{"formula": "low-density amorphous InGaZnO4 (5.24 g/cm³)", "case": "O atom (neighbours Ga at 2.00 Å (which has 5 O), Zn at 2.03 Å (5 O), Zn at 2.08 Å (4 O), In at 2.10 Å (4 O); 2.91 Å from the defect) at an O vacancy (charge +2; the missing O was bonded to 1 In, 1 Ga and 1 Zn; nearest metals In at 2.6 Å, Zn at 2.9 Å and Zn at 3.4 Å)", "xc": "LAK with a full core hole on r²SCAN geometries", "remark": "such values missed their lab check; a learned potential made the glass; includes a lasting rearrangement of the glass", "shift of the onset of the O K-edge absorption (relative to the same atom without the defect) [eV]": -1.58, "shift of the centroid of the O K-edge absorption (relative to the same atom without the defect) [eV]": -0.34}